Ca₈GeC (space group Fm3̄m); DFT (PBE); formation energy from the elements -0.01 eV atom⁻¹
TaOsCoO₆ (space group P4₂nm), transition: Curie; r2SCAN linear response; Weiss constant θ from linear-response Jij -633 K; spin-wave bandwidth (linear response) 108 meV